## gas-phase reaction Ga(OEt) → Ga + OEt
a collision-limit estimate on ωB97M-V//PBE0-D3(BJ) results
remark: not checked against measurements
log10 of the upper-bound first-order rate constant (s⁻¹) in the high-pressure limit at 200 °C: -26.3
log10 of the upper-bound first-order rate constant (s⁻¹) in the high-pressure limit at 300 °C: -18.8
log10 of the upper-bound first-order rate constant (s⁻¹) in the high-pressure limit at 400 °C: -13.4